Computed values

With MACE-MPA-0 (machine-learned potential), we obtain for V(N) (q = 0) (next to 1 Al and 5 Sc) in ordered Sc0.75Al0.25N (space group C2/m, #12) (relative to the pure elements, supercell of 32 atoms) a formation energy E_f of 3.39 eV.
With PBEsol+D3(BJ), we obtain for As(In) (q = 0) in CuPt-ordered In0.5Ga0.5As (relative to the pure elements, supercell of 28 atoms) (remark: doubtful: it includes the strain energy of another functional's geometry) a formation energy E_f of 1.61 eV.
With r²SCAN, we obtain for a neutral I vacancy in Mg2AsI (space group P3m1) (under -0.75% of biaxial strain in the (0001) plane (on the ordered crystal's own axes), 36-atom cell, from the pure elements) (remark: doubtful: it includes the strain energy of another functional's geometry) a formation energy E_f of 3.66 eV.
Calculations on V(As) (q = 0) (next to 3 Ga and 1 In) in ordered In0.5Ga0.5P0.5As0.5 (space group P3m1, #156) (relative to the pure elements, supercell of 32 atoms) with PET-OMat-S (machine-learned potential) yield a formation energy E_f of 2.76 eV.
Calculations on Ge(Sb) (q = 0) (site 1 of 2) in trigonal GeSb4Te7 (relative to the pure elements, supercell of 36 atoms) with optB88-vdW (remark: doubtful: it includes the strain energy of another functional's geometry) yield a formation energy E_f of 0.07 eV.
With r²SCAN, we obtain for V(O) (q = 0) (next to 1 Al and 2 Ta) in AlTaO4 (space group P2/c, #13) (relative to the pure elements, supercell of 24 atoms) (remark: doubtful: it includes the strain energy of another functional's geometry) a formation energy E_f of 6.64 eV.
Calculations on S(Se) (q = 0) in ordered PbS0.5Se0.5 (space group P3m1, #156) (relative to the pure elements, supercell of 36 atoms) with PBE (remark: doubtful: it includes the strain energy of another functional's geometry) yield a formation energy E_f of -0.33 eV.
With r²SCAN, we obtain for v(B) (q = 0) in hexagonal VB2 (24-atom simulation cell, B-rich chemical potentials) a formation energy E_f of 0.88 eV.
With PBE, we obtain for V(Te) (q = 0) in a sheet of MoSeTe (relative to the pure elements, supercell of 36 atoms) (remark: doubtful: it includes the strain energy of another functional's geometry) a formation energy E_f of 1.62 eV.
Calculations on V(Si) (q = 0) (5-fold site) in BaSc4Si3 (space group P4/mmm, #123) (relative to the pure elements, supercell of 32 atoms) with r²SCAN yield a formation energy E_f of 2.71 eV.
With PBE, we obtain for V(Zr) (q = 0) in ordered Hf0.25Zr0.25Ti0.5N (space group Pmm2, #25) (relative to the pure elements, supercell of 32 atoms) (remark: doubtful: it includes the strain energy of another functional's geometry) a formation energy E_f of 3.24 eV.
Calculations on N(i) (q = 0) in Ir3SnO8 (space group P2/m, #10) (relative to the pure elements, supercell of 24 atoms) with MACE-MPA-0 (machine-learned potential) yield a formation energy E_f of 3.89 eV.
Calculations on V(Ta) (q = 0) in TaTiCN (space group P4/mmm, #123) (relative to the pure elements, supercell of 32 atoms) with PBE yield a formation energy E_f of 2.48 eV.
Calculations on Al(Hf) (q = 0) (14-fold site) in ordered Hf1.5Zr1.5AlN (space group Amm2, #38) (relative to the pure elements, supercell of 30 atoms) with PBE (remark: doubtful: it includes the strain energy of another functional's geometry) yield a formation energy E_f of 1.45 eV.
Calculations on a neutral Al-on-Ga antisite (site 1 of 3) in GaAlN2 (space group Cm) (48-atom cell, from the pure elements) with r2SCAN+D3(BJ)-ATM yield a formation energy E_f of -1.95 eV.
With SevenNet-l3i5 (machine-learned potential), we obtain for P(Ga) (q = 0) (next to 4 P) in ordered GaP0.5As0.5 (space group F-43m, #216) (relative to the pure elements, supercell of 32 atoms) a formation energy E_f of 2.25 eV.